Compound, System, Theory, Remark, Result
Ruddlesden-Popper Sr₄Ti₃O₁₀ supercell (2 f.u.) containing 2 La and 2 Na on the Sr sublattice, "lowest arrangement found, stress-free, space group Pc, the ideal Ruddlesden-Popper cell's axes a ≤ b, single domain at 0 K and fixed strain", GGA-PBEsol, "the same calculation in r2SCAN+rVV10 missed its lab check; the Ruddlesden-Popper cell can't hold tilts that may lower it; the cell is polar, so this may be a frozen ferroelectric's response; its symmetry isn't settled", "effective dielectric constant along the b axis over a ±1 MV/cm field range 106; induced polarization ΔPb at 1 MV/cm (E ∥ b, polarity with the weaker response) 8.70 μC/cm2; energy storage density at 1 MV/cm along b, in the stiffer direction 3.96 J/cm³; induced dipole moment per unit volume at 1 MV/cm along the dielectrically softer sense of b 9.95 μC/cm2; energy-storage density W at E = 1 MV/cm (E ∥ b, softer polarity) 4.54 J/cm³"
8-formula-unit perovskite SrHfO₃ cell containing 1 Zn and 2 Nb in place of Hf atoms, "most stable ordering found, relaxed to zero stress, space group P-1, pc axes ordered a ≤ b ≤ c, single domain at 0 K, clamped lattice", DFT-LDA, not checked against measurements, effective dielectric constant along the b axis over a ±1 MV/cm field range 37.2; induced polarisation along the b axis at 1 MV/cm 3.20 μC/cm2; energy stored per unit volume in a 1 MV/cm field parallel to b 1.60 J/cm³
Ruddlesden-Popper Sr4Ti3O10 with 2 Hf for Ti in 2 formula units, "lowest arrangement found, stress-free, space group P21/c, the ideal Ruddlesden-Popper cell's axes a ≤ b, single domain at 0 K and fixed strain", DFT-LDA, the same calculation in r2SCAN+rVV10 missed its lab check; the Ruddlesden-Popper cell can't hold tilts that may lower it, effective dielectric constant along the b axis over a ±1 MV/cm field range 125; induced polarisation along the b axis at 1 MV/cm 10.97 μC/cm2; energy stored per unit volume in a 1 MV/cm field parallel to b 4.65 J/cm³
anatase TiO₂ co-doped with 1 P on Ti and 1 N on O sites per 16 formula units, "most stable of the configurations tested, unstressed P1 structure, axes as in ideal anatase with a ≤ b, single-domain constant-strain values at 0 K", GGA-PBEsol, "the same calculation in r2SCAN+rVV10 missed its lab check; the cell is polar, so this may be a frozen ferroelectric's response", "effective dielectric constant along the b axis over a ±1 MV/cm field range 54.9; induced polarization ΔPb at 1 MV/cm (E ∥ b, polarity with the weaker response) 4.69 μC/cm2; energy storage density at 1 MV/cm along b, in the stiffer direction 2.31 J/cm³; induced dipole moment per unit volume at 1 MV/cm along the dielectrically softer sense of b 4.85 μC/cm2; energy-storage density W at E = 1 MV/cm (E ∥ b, softer polarity) 2.42 J/cm³"
rutile TiO2 with 1 Zn for Ti and 1 W for Ti in 16 formula units, "lowest arrangement found, stress-free, space group Fmm2, the ideal rutile cell's axes a ≤ b, single domain at 0 K and fixed strain", r2SCAN+rVV10 with PBEsol's Born charges and ε∞, this method missed its lab check; undoped rutile TiO2 comes out much too soft, effective dielectric constant along the b axis over a ±1 MV/cm field range 200; induced polarisation along the b axis at 1 MV/cm 17.63 μC/cm2; energy stored per unit volume in a 1 MV/cm field parallel to b 7.25 J/cm³
rutile TiO2 with 1 Gd for Ti and 1 interstitial H in 16 formula units, "lowest arrangement found, stress-free, space group P1, the ideal rutile cell's axes a ≤ b, single domain at 0 K and fixed strain", GGA-PBEsol, "the same calculation in r2SCAN+rVV10 missed its lab check; the rutile cell can't hold a distortion that may lower it; seems to include a switch that may be irreversible; the cell is polar, so this may be a frozen ferroelectric's response; undoped rutile TiO2 comes out much too soft", "c-axis large-signal dielectric constant κ for a ±1 MV/cm field swing 323; field-induced polarisation along c at 1 MV/cm, stiffer sense 16.35 μC/cm2; capacitive energy density on charging to 1 MV/cm along +c or −c, whichever is dielectrically stiffer 7.19 J/cm³; polarization change ΔP from 0 to 1 MV/cm along the softer of the ±c directions 40.60 μC/cm2; c-axis energy storage density (ESD) at 1 MV/cm for the softer polarity 15.67 J/cm³"
perovskite SrTiO3 with 2 Na for Sr and 2 Ta for Ti in 8 formula units, "one quasi-random cell, stress-free, space group Cm, pseudocubic axes a ≤ b ≤ c, single domain at 0 K and fixed strain", DFT-LDA, "the same calculation in r2SCAN+rVV10 missed its lab check; the field probably drives it into or near another form; the cell is polar, so this may be a frozen ferroelectric's response; omits the quantum motion that keeps real SrTiO3 non-polar", "c-axis large-signal dielectric constant κ for a ±1 MV/cm field swing 179; field-induced polarisation along c at 1 MV/cm, stiffer sense 8.04 μC/cm2; capacitive energy density on charging to 1 MV/cm along +c or −c, whichever is dielectrically stiffer 3.64 J/cm³; polarization change ΔP from 0 to 1 MV/cm along the softer of the ±c directions 23.40 μC/cm2; c-axis energy storage density (ESD) at 1 MV/cm for the softer polarity 12.10 J/cm³"